Computed values

Calculations on the reaction Mo(N(CH3)2)(NH2)* → Mo(N(CH3)2)(NH)* + H* on Mo/N-terminated β-Mo2N(001) with r²SCAN+rVV10//rev-vdW-DF2 (remark: this method puts whole depositions too far uphill) yield a Δ_rE for separately adsorbed species of -0.04 eV.
Calculations on the gas-phase dissociative ionization e⁻ + AlFI → AlF⁺ + I + 2 e⁻ with B2GP-PLYP-D3(BJ)//ωB97X-D3(BJ) (remark: not checked against measurements) yield a thermochemical threshold at 0 K of 11.07 eV.
With r²SCAN with semicore states, we obtain for an O atom (bonded to 3 In at 2.05 to 2.15 Å) in amorphous In₂O₃ (a-In₂O₃) (defect-free, melt-quenched sample 2) (remark: such values missed their lab check; a learned potential made the glass) a C_Q(¹⁷O) of -3.73 MHz.
Calculations on the gas-phase ion-pair formation e⁻ + Ir(C2H4)(CO) → Ir(C2H4)⁻ + CO⁺ + e⁻ with B2GP-PLYP-D3(BJ)//ωB97X-D3(BJ) (remark: not checked against measurements; a ground state's spin is unsure) yield a thermochemical threshold at 0 K of 16.05 eV.
Calculations on loss of neutral NCO from SnH₃(NCO)⁻ to form SnH₃⁻ in the gas phase with ωB97M-V//ωB97X-D3(BJ) (remark: not checked against measurements) yield a 0 K dissociation energy of 2.54 eV.
With r²SCAN+rVV10, we obtain for the etch step SF6(g) → 2 F (each on 1 Zr) + SF4 (on 1 Zr), where the SF4 is held only through its F, with no bond from its S to the surface (SF6 breaking its S-F bond) on bare ZrN(100) (1.36 nm² cell) (remark: not checked against measurements; its electronic state is in doubt) an energy of reaction, separated reactants to product of -7.19 eV.
Calculations on a surface Y atom (bonded to 5 O, and to O of the adsorbate; 1.0 Å below the adsorbate-free surface's top heavy atom; one of 3 alike) beside reacted acetic acid (split into C2H3O2 (on Y) and H (on O)) on clean Y₂O₃(111) (bixbyite, space group Ia-3) (coverage 0.52 × 10¹⁴ cm⁻²) with r²SCAN ΔSCF on r²SCAN+rVV10 geometries (remark: its lab check passed, but had no case like this; its calibration, in a metal, may not carry over; other products may be lower; less sure for a transition metal in a compound) yield an Y 3d5/2 binding energy (referenced to the vacuum level of the adsorbate-free surface, calibrated to one measured line) of 161.04 eV.
With DFT-r2SCAN, we obtain for 3C-SiC (F-43m) with Sn on 3.12% of the Si sites (1.5×10²¹ cm⁻³) (periodic array of neutral dopants, at the undoped r2SCAN lattice, site symmetry -43m) (remark: not checked against measurements) an average distance from Sn to its nearest neighbors of 2.084 Å, an off-site displacement of the tin atom of 0.00 Å and a mean radius R_1 of the replaced atom's first coordination shell in the dopant-free host of 1.887 Å.
With DFT-PBEsol, we obtain for strontium-doped tetragonal ZrO₂ (space group P42/nmc) with Sr on 3.12% of its cation sites and compensating vacancies on 1.56% of its O sites (coherent with the (111) plane of the polar phase at -1% biaxial strain, in its own most stable orientation, one SQS supercell (Zr₃₁SrO₆₃)) (remark: the same calculation in r2SCAN+rVV10 missed its lab check; functionals disagree widely) a direction-averaged clamped-strain static permittivity of 71.2, a clamped out-of-plane static dielectric constant, with the fourfold axis tilted about 55° from the normal of 105.5, a smallest eigenvalue of the static ε_r tensor at zero strain change of 22.9, an intermediate principal static dielectric constant (strain-clamped) of 50.6 and a maximum principal static dielectric constant, strain-clamped of 140.2.
Calculations on the gas-phase EI fragmentation pathway NCl₂ + e⁻ → NCl + Cl⁺ + 2e⁻ with CCSD(T)//ωB97X-D3(BJ) (remark: not checked against measurements) yield a thermochemical threshold at 0 K of 14.78 eV.
Calculations on the neutral aqueous hydrolysis of Si(SiH₃)₂(OH)-H (a molecular model of silicon) at the Si–H bond (pure water, 3 explicit water molecules added, via the associative pathway) with PBE0-D3(BJ)/SMD//B3LYP-D4 (remark: this method missed its lab check) yield an effective activation Gibbs energy at 25 °C (maximum rise above the lowest preceding minimum, reactants included) of 89.5 kJ/mol and a log10 of the reaction rate per bond in 1/s from the Eyring equation for pure water at 25 °C of -2.9.
With DFT-PBEsol, we obtain for a substitutional Pd dopant in α-Ti (remark: this method missed its lab check) a ΔE_f at a hydrostatic volume change ΔV/V_0 = -1.5% of -42 meV, a ΔE_f at a hydrostatic volume change ΔV/V_0 = +1.5% of 42 meV, a change in defect formation energy at -2% biaxial strain in the (001) plane of -78 meV, a change in defect formation energy at +2% biaxial strain in the (001) plane of 59 meV, a strain-induced shift in formation energy, uniaxial stress along [100], ε = -1% of -13 meV and a strain-induced shift in formation energy, uniaxial stress along [100], ε = +1% of 8 meV.
Calculations on a surface Ga atom (bonded to 3 O, and to O of the adsorbate; 2.0 Å below the adsorbate-free surface's top heavy atom) beside intact adsorbed hexafluoroacetylacetone (enol) on bare a-InGaZnO₄ surface (coverage 0.86 × 10¹⁴ cm⁻²) with PBEsol ΔSCF on r²SCAN+rVV10 geometries (remark: its lab check passed, but had no case like this; one small patch, and a learned potential made the glass; at best metastable, as a reacted form is lower; a bond of the surface opens) yield a ΔBE(Ga 2p3/2) vs. the substrate peak of 0.66 eV.
With G0W0 from r²SCAN + r²SCAN relaxation energies, we obtain for Ni on Ti's site in anatase TiO2 (I41/amd) (remark: less sure for a partly filled d or f shell; the host's gap is unsure; not converged with the cell's size; not checked against measurements) a (0/-1) level relative to the valence band maximum of 1.55 eV.
Calculations on the unimolecular decomposition MoH₂Cl⁻ → Cl + MoH₂⁻ in vacuum with ωB97M-V//ωB97X-D3(BJ) (remark: not checked against measurements) yield a 0 K dissociation energy of 4.92 eV.
With RPBE//rev-vdW-DF2, we obtain for BH₂F* → BH₂* + F* on W(110) (remark: not checked against measurements) a Δ_rE for separately adsorbed species of -0.10 eV.